Simulation summary

amorphous SiO2 with 4.1 OH per nm², band of the Si-O stretch of OH bonded to Si (mixed with the bend of OH bonded to Si; motion of the slab's own bonds; the higher in wavenumber of 2 such; 2 modes per cell) at the reacting site before the step O-H* + (O)2MoCl3* → (O)3MoCl2* + HCl (earlier: MoCl5 binds at O-H and loses Cl as HCl, then the grafted group loses Cl as HCl to another O-H), 1.5 nm² cell | r2SCAN+rVV10 (remark: such values missed their lab check in r2SCAN+rVV10; one small patch, and a learned potential made the glass; noisy force constants) | ω_harm (lowest mode of the band): 928 cm⁻¹ | highest harmonic normal-mode frequency within the band: 947 cm⁻¹